When gas-phase [Ni(tmeda)Cl2] + NH2 ⟶ [Ni(CH3N(CH2)CH2CH2N(CH3)CH3)Cl2] + NH3 (tmeda: tetramethylethylenediamine) is calculated with PBE0-D3(BJ)//ωB97X-D3(BJ) (remark: the same calculation in ωB97M-V missed its lab check on transition metals' reaction enthalpies; spin-contaminated), the enthalpy change of the reaction at 298 K is -103.4 kJ mol⁻¹.
When the gas-phase protolysis Ir(CH2CHCHCH2)Cp + HCl → Ir(CH2CHCHCH2)Cl + CpH is calculated with CCSD(T)//ωB97X-D3(BJ) (remark: the same calculation in ωB97M-V missed its lab check on transition metals' reaction enthalpies), the enthalpy change of the reaction at 298 K is 118.4 kJ mol⁻¹.